Calculated properties

crystal; space group; system; method; remark; result
AlFN; C2/m, monoclinic; -; sX-LDA; -; effective mass of electrons 0.53 m0
CoNi7; Fm-3m, cubic; -; r2SCAN+rVV10; -; "near-Fermi-level density of states (DOS, window half-width ≈ 0.2 eV) 1.020 states/eV per atom; degree of spin polarisation around EF -76.38 %; maximum local spin moment 1.956 μ_B"
HI3; P21/m, monoclinic; -; rev-vdW-DF2; doubtful; hole effective mass (harmonic mean over directions) 1.132 m0
C26H16S2; P21/c, monoclinic; -; MS0; doubtful: it includes the strain energy of another functional's geometry; formation enthalpy -0.05 eV atom⁻¹
chalcopyrite CdP2Si; -; biaxially strained by -0.75% in the (001) plane; OFR2; -; volume 20.9 Å³ per atom
H8SrY2; P4/mmm, tetragonal; -; vdW-DF-C09; -; "GH 27.64 GPa; Hill Young's modulus EH 68.15 GPa; c11 83.46 GPa; c12 30.19 GPa; c13 20.52 GPa; c33 74.76 GPa"
LaLu2NbO7; Cmcm; -; DFT-r2SCAN; -; volume 13.3 Å³ per atom
ZrTa2SnSe8; P2/m; +2% uniaxial strain along [010]; r2SCAN+rVV10; -; b 3.732 Å
rhombohedral KNbO3; R3m, rhombohedral; biaxially strained by +1% in the (10-10) plane; GW (G0W0 from LDA); -; calculated direct band gap 4.450 eV
N6Zn; P21/c, monoclinic; -; HSE06+D3(BJ); -; calculated direct band gap 5.198 eV
C6FeK2MnN6; Fm-3m, cubic; -; vdW-DF-cx; -; net magnetization 0.31 μB per atom
BaLu2O6Sr2; I4/mmm, tetragonal; -; DFT-HSE06; -; "calculated direct band gap 3.904 eV; hole effective mass (harmonic mean over directions) 1.487 m0"
CdO6TeTi; P-31m, trigonal; -; SevenNet-l3i5 (machine-learned potential); -; B0 59 GPa
BP; P63/mmc, hexagonal; biaxially strained by -1.5% in the (0001) plane; DFT-r2SCAN; -; hole effective mass (harmonic mean over directions) 0.335 m0
Sn3Ge2Si3; P3m1; -; MACE-MPA-0 (machine-learned potential); -; lowest zone-center optical phonon frequency (negative if imaginary) 43.09 cm^-1
Al3NiY3Zn2; P-62m, hexagonal; +2% strain applied along the [0001] axis; vdW-DF3-opt1; -; "near-Fermi-level density of states (DOS, window half-width ≈ 0.2 eV) 0.732 states/eV per atom; uniaxial normal stress (compression negative) 0.474 GPa"
SiTiZr; P4/nmm, tetragonal; -; DFT-HSE06; -; near-Fermi-level density of states (DOS, window half-width ≈ 0.2 eV) 0.559 states/eV per atom
Co3CuNi4; P2/m, monoclinic; -; DFT-PBEsol; -; formation enthalpy 0.04 eV atom⁻¹
Zr4BN3; Pm-3m; at 6 GPa; DFT-r2SCAN; -; "lattice parameter a 4.618 Å; density 7.042 g/cc; average nearest-neighbor distance ⟨dNN⟩ 2.309 Å; smallest first-neighbour distance of nitrogen 2.309 Å; d_max from N to its first coordination shell 2.309 Å; ΔV/V0 -2.410 %"
Ba2MgNZn; P4/mmm, tetragonal; -; rev-vdW-DF2; -; formation enthalpy -0.38 eV atom⁻¹
LiH3O2; C2/m; +1.5% biaxial strain in the (001) plane; rev-vdW-DF2; -; effective mass of electrons 0.56 m0
HfTi2VO8; C222; -; DFT-r2SCAN; -; formation enthalpy -3.28 eV atom⁻¹
C20H14MnO10; P-1, triclinic; -; DFT-r2SCAN; doubtful; effective mass of electrons 2.81 m0
Na2ZnBr2I2; P1; -; DFT-r2SCAN; -; effective mass of electrons 0.38 m0
Al5W; R32, rhombohedral; biaxially strained by -2% in the (10-10) plane; OFR2; -; volume 14.6 Å³ per atom
Se3Y2; P-3m1, trigonal; sheared by +1.5% between the [1-100] and [0001] axes; HISS; doubtful; effective mass of electrons 0.37 m0
C4H10F4PbS2; P21/c, monoclinic; -; rVV10; -; volume 10.8 Å³ per atom
La5Ga4; C2/m; -; MGGAC; -; calculated band gap Eg 0.00 eV
Ge3Se2Sn2Te3; Imm2, orthorhombic; -; DFT-r2SCAN; -; "lattice parameter a 4.161 Å; b 6.049 Å; lattice constant c 22.47 Å; density 5.850 g/cc; average nearest-neighbor distance ⟨dNN⟩ 2.793 Å; smallest first-neighbour distance of germanium 2.644 Å"
GaS; R-3m, rhombohedral; biaxially strained by -2% in the (10-10) plane; rev-vdW-DF2; doubtful; effective mass of electrons 0.34 m0
BaOsSbO6; P312; -; SevenNet-0 (machine-learned potential); -; volume 16.2 Å³ per atom
Ba2LaNbO6; C2/m, monoclinic; -; DFT-PBEsol; -; ⟨d⟩ from the La site to its 6 NNs 2.370 Å